DFT results

compound & system & theory & remark & result \\
\hline
hexagonal GaN & Zn substitutional on Ga complexed with interstitial Li, charge 0, atom: N with 1 Li at 1.93 Å, 3 Ga at 1.93 to 1.95 Å and 1 Zn at 2.11 Å, 1.9 Å from the defect & HSE06 ΔSCF on r²SCAN geometries & such values missed their lab check & core-level N 1s binding-energy shift (relative to the perfect crystal) -0.27 eV \\
hydroxyl-terminated α-Al$_2$O$_3$(0001) at a bridging OH coverage of 15.3 nm⁻² & N atom (in a molecule with no bond to the surface; bonded to 2 C and Zr; accepting an H bond from O; one of 3 alike) of intact adsorbed ZrCp(NMe2)3, coverage 0.73 per nm² & r²SCAN ΔSCF on r²SCAN+rVV10 geometries & not checked against measurements & core-level N 1s binding-energy shift (relative to N bonded to 2 C and Zr in gaseous ZrCp(NMe2)3, a mean over 3 such atoms) -0.96 eV; initial-state part of the N 1s shift (relative to N bonded to 2 C and Zr in gaseous ZrCp(NMe2)3, a mean over 3 such atoms) -0.14 eV; final-state (screening) part of the N 1s shift (relative to N bonded to 2 C and Zr in gaseous ZrCp(NMe2)3, a mean over 3 such atoms) -0.82 eV \\
beta-Si$_3$N$_4$ (0001) (clean surface) & N atom (in C6H18N3Si; bonded to 2 C and Si) of reacted SiH(NMe2)3 (split into C6H18N3Si (on N and Si) and H (on N)), coverage 0.67 per nm² & r²SCAN ΔSCF on r²SCAN+rVV10 geometries & not checked against measurements; the surface is metastable, as it has a lower form; other products may be lower & core-level N 1s binding-energy shift (relative to N bonded to 2 C and Si in gaseous SiH(NMe2)3) 0.10 eV; initial-state part of the N 1s shift (relative to N bonded to 2 C and Si in gaseous SiH(NMe2)3) 1.38 eV; final-state (screening) part of the N 1s shift (relative to N bonded to 2 C and Si in gaseous SiH(NMe2)3) -1.28 eV \\
amino-functionalized (001) facet of monoclinic-phase HfO$_2$, carrying 3.8 NH$_2$ bridges and 3.8 OH bridges per nm² & N atom (in C8H25HfN4; bonded to H, 2 C and Hf; donating an H bond to O) of reacted Hf(NMe2)4 (turned into C8H25HfN4 (with H from the slab, on N and O)), coverage 0.95 per nm² & r²SCAN ΔSCF on r²SCAN+rVV10 geometries & not checked against measurements; the surface is metastable, as it has a lower form; other products may be lower & core-level N 1s binding-energy shift (relative to N bonded to 2 C and Hf in gaseous Hf(NMe2)4) 1.00 eV; initial-state part of the N 1s shift (relative to N bonded to 2 C and Hf in gaseous Hf(NMe2)4) 1.52 eV; final-state (screening) part of the N 1s shift (relative to N bonded to 2 C and Hf in gaseous Hf(NMe2)4) -0.52 eV \\